First-principles data

Formula, Case, Theory, Remark, ¹⁷O NMR quadrupolar coupling parameter C_Q [MHz], η (EFG)
a-InGaZnO₄ (cooling rate 3 K/ps), "O atom (bonded to 4 Zn; 3.95 Å from the defect) at an O vacancy (charge +2; the missing O was bonded to 2 In, 1 Ga and 1 Zn; nearest metals In at 2.0 Å, Zn at 2.1 Å, Ga at 2.3 Å, In at 2.8 Å and In at 2.8 Å)", r²SCAN, such values missed their lab check; a learned potential made the glass; includes a lasting rearrangement of the glass, 1.44, 0.85